r²SCAN gives monoclinic Ba$_2$IrO$_4$ (P2/m, #10) a formation enthalpy of -1.89 eV per atom.
r²SCAN predicts that tetragonal Hg$_2$Zn$_2$SeTe$_3$ (P$\bar{4}$m2, #115) has a formation enthalpy of -0.41 eV per atom.